First-principles data

With DFT (PBE), we obtain for AgAlTe2 (R-3m) a D(E) averaged from about 0.4 eV below to about 0.4 eV above E_F of 0.316 states/eV per atom. With MS2, we obtain for Cu substituting for Au (next to 6 Ga and 3 Mg) in MgAuGa (P31m) (1 in 9) a D(E) averaged from about 0.4 eV below to about 0.4 eV above E_F of 0.288 states/eV per atom. With r2SCAN meta-GGA, we obtain for a neutral missing Rh atom in Al2 Rh1 (P4/mmm, No. 123) (24-atom cell) a D(E) averaged from about 0.4 eV below to about 0.4 eV above E_F of 0.357 states/eV per atom. With PBE+D3(BJ), we obtain for ordered Ta0.5Nb0.5S1.5Se0.5 (P3m1, No. 156) (remark: doubtful) a D(E) averaged from about 0.4 eV below to about 0.4 eV above E_F of 0.653 states/eV per atom. Calculations on vanadium on the Ti site in MAX-phase Ti2CGe (1 in 16) with r2SCAN meta-GGA yield a D(E) averaged from about 0.4 eV below to about 0.4 eV above E_F of 0.430 states/eV per atom. Calculations on Cd on the Ga site (next to 8 Ga and 4 Ta) in ordered Ta0.5Nb0.5Ga3 (P4/mmm, No. 123) (1 in 24) with r2SCAN meta-GGA yield a D(E) averaged from about 0.4 eV below to about 0.4 eV above E_F of 0.178 states/eV per atom. With RPBE, we obtain for HfTi5N6 (P-1) a D(E) averaged from about 0.4 eV below to about 0.4 eV above E_F of 0.410 states/eV per atom. With DFT (PBEsol), we obtain for Ag on the Ir site in Ir1 Rh2 (P-3m1, No. 164) (under -1.6% of biaxial strain in the (0001) plane ({111} on the underlying cubic axes), 25% Ag) a D(E) averaged from about 0.4 eV below to about 0.4 eV above E_F of 1.314 states/eV per atom. Calculations on a neutral Ge-on-Si antisite (site 1 of 3) in GeSi7 (R3) (32-atom cell) with GFN1-xTB (tight binding) yield a D(E) averaged from about 0.4 eV below to about 0.4 eV above E_F of 0.217 states/eV per atom. With vdW-DF-C09, we obtain for ordered Hf0.5Zr0.5N (P-6m2, No. 187) a D(E) averaged from about 0.4 eV below to about 0.4 eV above E_F of 0.251 states/eV per atom. With DFT (PBEsol), we obtain for B substituting for C in Si2CGe (P-4m2) (25% B) a D(E) averaged from about 0.4 eV below to about 0.4 eV above E_F of 0.231 states/eV per atom. With DFT (PBE), we obtain for ordered Sn0.25Ge0.75 (P6_3mc, No. 186) a D(E) averaged from about 0.4 eV below to about 0.4 eV above E_F of 0.098 states/eV per atom.